transition-state theory with Eckart tunneling on r²SCAN-D4//ωB97X-D3(BJ) run on reaction of Ti(NH2)2Br2 with NH3 to form Ti(NH2)3Br and HBr in the gas phase (remark: the same calculation in ωB97M-V missed its lab check on rates) finished: log10 rate constant (cm3 molecule-1 s-1, 100 °C, high-P limit) = -21.4, log10 rate constant (cm3 molecule-1 s-1, 200 °C, high-P limit) = -19.1, log10 rate constant (cm3 molecule-1 s-1, 300 °C, high-P limit) = -17.9, log10 rate constant (cm3 molecule-1 s-1, 400 °C, high-P limit) = -17.2
transition-state theory with Eckart tunneling on PBE0-D3(BJ)//ωB97X-D3(BJ) run on gas-phase ligand exchange MoO2(acac)2 + Al(CH3)2Cl → MoO2(acac)Cl + Al(acac)(CH3)2, acac: acetylacetonate (remark: not checked against measurements; overstated, as the saddle lies below the reactants) finished: log10 rate constant (cm3 molecule-1 s-1, 100 °C, high-P limit) = -9.6, log10 rate constant (cm3 molecule-1 s-1, 200 °C, high-P limit) = -9.7, log10 rate constant (cm3 molecule-1 s-1, 300 °C, high-P limit) = -10.4, log10 rate constant (cm3 molecule-1 s-1, 400 °C, high-P limit) = -11.1
transition-state theory with Eckart tunneling on ωB97M-V//ωB97X-D3(BJ) run on vapor-phase oxidative addition (OA) step Mo(CO)5 + HBr → MoHBr(CO)5 (remark: this method missed its lab check on rates; part of the path wasn't followed, so the barrier may be higher; overstated, as the saddle lies below the reactants; may be far slower at low pressure) finished: log10 rate constant (cm3 molecule-1 s-1, 100 °C, high-P limit) = -9.6, log10 rate constant (cm3 molecule-1 s-1, 200 °C, high-P limit) = -9.6, log10 rate constant (cm3 molecule-1 s-1, 300 °C, high-P limit) = -9.8, log10 rate constant (cm3 molecule-1 s-1, 400 °C, high-P limit) = -10.1
transition-state theory with Eckart tunneling on PW6B95-D3(BJ)//ωB97X-D3(BJ) run on vapor-phase oxidative addition (OA) step RhCl(CO)2 + PH3 → RhH(PH2)Cl(CO)2 (remark: the same calculation in ωB97M-V missed its lab check on rates; overstated, as the saddle lies below the reactants; may be far slower at low pressure; the pair may be trapped as a complex) finished: log10 rate constant (cm3 molecule-1 s-1, 100 °C, high-P limit) = -9.7, log10 rate constant (cm3 molecule-1 s-1, 200 °C, high-P limit) = -10.4, log10 rate constant (cm3 molecule-1 s-1, 300 °C, high-P limit) = -10.9, log10 rate constant (cm3 molecule-1 s-1, 400 °C, high-P limit) = -11.2
transition-state theory with Eckart tunneling on PW6B95-D3(BJ)//ωB97X-D3(BJ) run on gas-phase ligand exchange (hfac)Rh(CO)2 + HCOOH → Rh(HCOO)(CO)2 + hfacH, Hhfac: hexafluoroacetylacetone (enol), hfac: hexafluoroacetylacetonate (remark: the same calculation in ωB97M-V missed its lab check on rates; part of the path wasn't followed, so the barrier may be higher) finished: log10 rate constant (cm3 molecule-1 s-1, 100 °C, high-P limit) = -17.4, log10 rate constant (cm3 molecule-1 s-1, 200 °C, high-P limit) = -16.7, log10 rate constant (cm3 molecule-1 s-1, 300 °C, high-P limit) = -16.1, log10 rate constant (cm3 molecule-1 s-1, 400 °C, high-P limit) = -15.8
transition-state theory with Eckart tunneling on PW6B95-D3(BJ)//ωB97X-D3(BJ) run on the gas-phase oxidative addition Rh(acac)(cod) + N2H4 → Rh(acac)(NH2)2(cod), acac: acetylacetonate, cod: 1,5-cyclooctadiene (remark: the same calculation in ωB97M-V missed its lab check on rates; spin-contaminated; may be far slower at low pressure) finished: log10 rate constant (cm3 molecule-1 s-1, 100 °C, high-P limit) = -43.0, log10 rate constant (cm3 molecule-1 s-1, 200 °C, high-P limit) = -37.0, log10 rate constant (cm3 molecule-1 s-1, 300 °C, high-P limit) = -33.0, log10 rate constant (cm3 molecule-1 s-1, 400 °C, high-P limit) = -30.2
transition-state theory with Eckart tunneling on PBE0-D3(BJ)//ωB97X-D3(BJ) run on gas-phase ligand exchange Sc(Me-amd)Cp2 + Si2H6 → ScHCp2 + CH3NC(CH3)N(CH3)SiH2SiH3, Me-amd: N,N'-dimethylacetamidinate (remark: not checked against measurements) finished: log10 rate constant (cm3 molecule-1 s-1, 100 °C, high-P limit) = -28.8, log10 rate constant (cm3 molecule-1 s-1, 200 °C, high-P limit) = -24.5, log10 rate constant (cm3 molecule-1 s-1, 300 °C, high-P limit) = -22.1, log10 rate constant (cm3 molecule-1 s-1, 400 °C, high-P limit) = -21.1
transition-state theory with Eckart tunneling on PW6B95-D3(BJ)//ωB97X-D3(BJ) run on gas-phase reaction CoCp(CO)2 + SiCl(OSiH3)3 → CoCl(CO)2 + Si(OSiH3)3(cyclo[CHCHCHCHCH]), second reactant: a molecular model of a chloride; surface modeled: silica (remark: not checked against measurements; needs a change of spin, so may be far slower; another path, which needs no crossing of spins, may set the rate) finished: log10 of the HPL rate coefficient (cm³ molecule⁻¹ s⁻¹) on the triplet PES at 100 °C = -33.9, log10 of the HPL rate coefficient (cm³ molecule⁻¹ s⁻¹) on the triplet PES at 200 °C = -30.1, log10 of the HPL rate coefficient (cm³ molecule⁻¹ s⁻¹) on the triplet PES at 300 °C = -27.6, log10 of the HPL rate coefficient (cm³ molecule⁻¹ s⁻¹) on the triplet PES at 400 °C = -25.8
transition-state theory with Eckart tunneling on r²SCAN-D4//ωB97X-D3(BJ) run on reaction of SiHCl3 with CH3CH2OH to form SiHCl2OCH2CH3 and HCl in the gas phase (remark: the same calculation in ωB97M-V missed its lab check on rates; part of the path wasn't followed, so the barrier may be higher) finished: log10 rate constant (cm3 molecule-1 s-1, 100 °C, high-P limit) = -20.4, log10 rate constant (cm3 molecule-1 s-1, 200 °C, high-P limit) = -19.2, log10 rate constant (cm3 molecule-1 s-1, 300 °C, high-P limit) = -18.5, log10 rate constant (cm3 molecule-1 s-1, 400 °C, high-P limit) = -17.9
transition-state theory with Eckart tunneling on ωB97M-V//ωB97X-D3(BJ) run on gas-phase protolysis MoH2Cp2 + (CH3)3CNH2 → MoH((CH3)3CNH)Cp2 + H2 (remark: this method missed its lab check on rates) finished: log10 rate constant (cm3 molecule-1 s-1, 100 °C, high-P limit) = -54.3, log10 rate constant (cm3 molecule-1 s-1, 200 °C, high-P limit) = -46.1, log10 rate constant (cm3 molecule-1 s-1, 300 °C, high-P limit) = -40.7, log10 rate constant (cm3 molecule-1 s-1, 400 °C, high-P limit) = -36.8
transition-state theory with Eckart tunneling on r²SCAN-D4//ωB97X-D3(BJ) run on reaction of Ir(CH3O)2F4 with CH3OH to form Ir(CH3O)3F3 and HF in the gas phase (remark: the same calculation in ωB97M-V missed its lab check on rates; strong spin-orbit coupling is left out) finished: log10 rate constant (cm3 molecule-1 s-1, 100 °C, high-P limit) = -36.0, log10 rate constant (cm3 molecule-1 s-1, 200 °C, high-P limit) = -31.2, log10 rate constant (cm3 molecule-1 s-1, 300 °C, high-P limit) = -28.1, log10 rate constant (cm3 molecule-1 s-1, 400 °C, high-P limit) = -25.9
transition-state theory with Eckart tunneling on PW6B95-D3(BJ)//ωB97X-D3(BJ) run on the gas-phase protolysis WCl6 + PH3 → W(PH2)Cl5 + HCl (remark: the same calculation in ωB97M-V missed its lab check on rates) finished: log10 rate constant (cm3 molecule-1 s-1, 100 °C, high-P limit) = -30.3, log10 rate constant (cm3 molecule-1 s-1, 200 °C, high-P limit) = -26.6, log10 rate constant (cm3 molecule-1 s-1, 300 °C, high-P limit) = -24.1, log10 rate constant (cm3 molecule-1 s-1, 400 °C, high-P limit) = -22.4
transition-state theory with Eckart tunneling on ωB97M-V//ωB97X-D3(BJ) run on the gas-phase ligand exchange SiH2I2 + Si(CH3)3(N(CH3)2) → SiHI2N(CH3)2 + SiH(CH3)3 (remark: not checked against measurements) finished: log10 rate constant (cm3 molecule-1 s-1, 100 °C, high-P limit) = -30.3, log10 rate constant (cm3 molecule-1 s-1, 200 °C, high-P limit) = -27.5, log10 rate constant (cm3 molecule-1 s-1, 300 °C, high-P limit) = -25.6, log10 rate constant (cm3 molecule-1 s-1, 400 °C, high-P limit) = -24.3
transition-state theory with Eckart tunneling on r²SCAN-D4//ωB97X-D3(BJ) run on gas-phase oxygen transfer Rh(EtCp) + N2O → RhO(EtCp) + N2 (remark: the same calculation in ωB97M-V missed its lab check on rates; needs a change of spin, so may be far slower; overstated, as the saddle lies below the reactants; a far lower saddle may exist) finished: log10 of the HPL rate coefficient (cm³ molecule⁻¹ s⁻¹) on the triplet PES at 100 °C = -9.4, log10 of the HPL rate coefficient (cm³ molecule⁻¹ s⁻¹) on the triplet PES at 200 °C = -9.4, log10 of the HPL rate coefficient (cm³ molecule⁻¹ s⁻¹) on the triplet PES at 300 °C = -9.3, log10 of the HPL rate coefficient (cm³ molecule⁻¹ s⁻¹) on the triplet PES at 400 °C = -9.3
transition-state theory with Eckart tunneling on PW6B95-D3(BJ)//ωB97X-D3(BJ) run on gas-phase ligand-exchange reaction Al(C2H5)3 + SiCl(CH3)3 → Al(C2H5)2Cl + Si(CH2CH3)(CH3)3 (remark: not checked against measurements) finished: log10 rate constant (cm3 molecule-1 s-1, 100 °C, high-P limit) = -26.6, log10 rate constant (cm3 molecule-1 s-1, 200 °C, high-P limit) = -24.4, log10 rate constant (cm3 molecule-1 s-1, 300 °C, high-P limit) = -22.9, log10 rate constant (cm3 molecule-1 s-1, 400 °C, high-P limit) = -21.8
transition-state theory with Eckart tunneling on PBE0-D3(BJ)//ωB97X-D3(BJ) run on gas-phase reaction Al(CH3CH(CH3)O)(CH3)2 + PH3 → Al(CH3CH(CH3)O)(CH3)(PH2) + CH4 (remark: the same calculation in ωB97M-V missed its lab check on rates) finished: log10 rate constant (cm3 molecule-1 s-1, 100 °C, high-P limit) = -25.8, log10 rate constant (cm3 molecule-1 s-1, 200 °C, high-P limit) = -23.5, log10 rate constant (cm3 molecule-1 s-1, 300 °C, high-P limit) = -21.9, log10 rate constant (cm3 molecule-1 s-1, 400 °C, high-P limit) = -20.7
transition-state theory with Eckart tunneling on PW6B95-D3(BJ)//ωB97X-D3(BJ) run on reaction of W(OH)3Cl3 with H2O to form W(OH)4Cl2 and HCl in the gas phase (remark: the same calculation in ωB97M-V missed its lab check on rates; a lower saddle may exist) finished: log10 rate constant (cm3 molecule-1 s-1, 100 °C, high-P limit) = -22.6, log10 rate constant (cm3 molecule-1 s-1, 200 °C, high-P limit) = -20.9, log10 rate constant (cm3 molecule-1 s-1, 300 °C, high-P limit) = -19.7, log10 rate constant (cm3 molecule-1 s-1, 400 °C, high-P limit) = -18.9
transition-state theory with Eckart tunneling on PW6B95-D3(BJ)//ωB97X-D3(BJ) run on reaction of TiBr4 with PH3 to form Ti(PH2)Br3 and HBr in the gas phase (remark: the same calculation in ωB97M-V missed its lab check on rates) finished: log10 rate constant (cm3 molecule-1 s-1, 100 °C, high-P limit) = -33.0, log10 rate constant (cm3 molecule-1 s-1, 200 °C, high-P limit) = -28.6, log10 rate constant (cm3 molecule-1 s-1, 300 °C, high-P limit) = -25.8, log10 rate constant (cm3 molecule-1 s-1, 400 °C, high-P limit) = -23.7
transition-state theory with Eckart tunneling on PW6B95-D3(BJ)//ωB97X-D3(BJ) run on gas-phase protolysis MoH2(EtCp)2 + HCOOH → MoH(EtCp)2(HCOO) + H2 (remark: the same calculation in ωB97M-V missed its lab check on rates) finished: log10 rate constant (cm3 molecule-1 s-1, 100 °C, high-P limit) = -32.4, log10 rate constant (cm3 molecule-1 s-1, 200 °C, high-P limit) = -28.6, log10 rate constant (cm3 molecule-1 s-1, 300 °C, high-P limit) = -26.1, log10 rate constant (cm3 molecule-1 s-1, 400 °C, high-P limit) = -24.3
transition-state theory with Eckart tunneling on r²SCAN-D4//ωB97X-D3(BJ) run on the gas-phase silylation Ru(acac)2(CO)2 + SiH2Cl2 → Ru(SiHCl2)(acac)(CO)2 + Hacac, Hacac: acetylacetone (enol), acac: acetylacetonate (remark: not checked against measurements; part of the path wasn't followed, so the barrier may be higher) finished: log10 rate constant (cm3 molecule-1 s-1, 100 °C, high-P limit) = -25.9, log10 rate constant (cm3 molecule-1 s-1, 200 °C, high-P limit) = -23.7, log10 rate constant (cm3 molecule-1 s-1, 300 °C, high-P limit) = -22.2, log10 rate constant (cm3 molecule-1 s-1, 400 °C, high-P limit) = -21.2
transition-state theory with Eckart tunneling on r²SCAN-D4//ωB97X-D3(BJ) run on gas-phase ligand-exchange reaction BBr3 + TiCl4 → BBr2Cl + TiBrCl3 (remark: not checked against measurements) finished: log10 rate constant (cm3 molecule-1 s-1, 100 °C, high-P limit) = -20.0, log10 rate constant (cm3 molecule-1 s-1, 200 °C, high-P limit) = -18.9, log10 rate constant (cm3 molecule-1 s-1, 300 °C, high-P limit) = -18.2, log10 rate constant (cm3 molecule-1 s-1, 400 °C, high-P limit) = -17.6
transition-state theory with Eckart tunneling on ωB97M-V//ωB97X-D3(BJ) run on the gas-phase silylation Ir(acac)(CO)2 + Si2Cl6 → Ir(SiCl3)(CO)2 + SiCl3OC(CH3)(CHC(CH3)(O)), acac: acetylacetonate (remark: not checked against measurements; part of the path wasn't followed, so the barrier may be higher; the pair may be trapped as a complex) finished: log10 rate constant (cm3 molecule-1 s-1, 100 °C, high-P limit) = -31.3, log10 rate constant (cm3 molecule-1 s-1, 200 °C, high-P limit) = -28.0, log10 rate constant (cm3 molecule-1 s-1, 300 °C, high-P limit) = -25.9, log10 rate constant (cm3 molecule-1 s-1, 400 °C, high-P limit) = -24.3
transition-state theory with Eckart tunneling on r²SCAN-D4//ωB97X-D3(BJ) run on gas-phase ligand-exchange reaction HfCl4 + GeH4 → HfHCl3 + GeH3Cl (remark: not checked against measurements) finished: log10 rate constant (cm3 molecule-1 s-1, 100 °C, high-P limit) = -33.4, log10 rate constant (cm3 molecule-1 s-1, 200 °C, high-P limit) = -29.1, log10 rate constant (cm3 molecule-1 s-1, 300 °C, high-P limit) = -26.3, log10 rate constant (cm3 molecule-1 s-1, 400 °C, high-P limit) = -24.2
transition-state theory with Eckart tunneling on CCSD(T)//ωB97X-D3(BJ) run on reaction of RhCl(CO)2 with CH3CH2OH to form Rh(CH3CH2O)(CO)2 and HCl in the gas phase (remark: the same calculation in ωB97M-V missed its lab check on rates; its basis overbinds saddles with such heavy atoms, so the barrier is probably too low) finished: log10 rate constant (cm3 molecule-1 s-1, 100 °C, high-P limit) = -19.6, log10 rate constant (cm3 molecule-1 s-1, 200 °C, high-P limit) = -18.7, log10 rate constant (cm3 molecule-1 s-1, 300 °C, high-P limit) = -18.1, log10 rate constant (cm3 molecule-1 s-1, 400 °C, high-P limit) = -17.7